| Crystal | Space group | System | Functional | Remark | Theoretical band gap [eV] | experiment |
|---|---|---|---|---|---|---|
| La₂MnFeO₆ | R3̄, rhombohedral | +2% uniaxial strain along [0001] | PBE | not the ground state | 0.00 | - |
| SnGeSeTe | Pm, monoclinic | +1.6% uniaxial strain along [010], other dimensions held | LDA | - | 0.39 | - |
| antimony tritelluride | R3̄m, rhombohedral | at 4 GPa | PBE+D3(BJ) | - | 0.00 | Sb2Te3 (tetradymite, R-3m) at ambient pressure: band gap = 0.3 eV (298 K) |
| MnNiCl₄ | - | freestanding sheet | HSE06 | - | 3.55 | - |
| Mg4PBr5 | P-62m | on the lattice of Mg4PCl5 | r2SCAN | - | 3.36 | - |
| NaLiTa₂O₄ | P3̄m1, trigonal | - | GW (G0W0 from PBE) | - | 2.39 | - |
| BaMgSeTe | R3m | - | HSE06 | - | 2.48 | - |
| TaMoS₂Te₂ | P6̄m2, hexagonal | - | vdW-DF-cx | - | 0.00 | - |
| Pb3ZrO5 | I4/mcm | at 3 GPa | PBE0@PBE | - | 3.08 | - |
| TaNbO₅ | Pm, monoclinic | +3% uniaxial strain along [001] | HSE06@PBE | - | 3.83 | - |
| ordered GeS₀.₆Te₀.₄ | R3̄m, rhombohedral | - | vdW-DF-cx | doubtful: so small a gap may close between the k-points | 0.09 | - |
| MoCrTe4 | P-6m2 | +0.75% shear strain between [11-20] and [1-100] | vdW-DF-cx | - | 0.00 | - |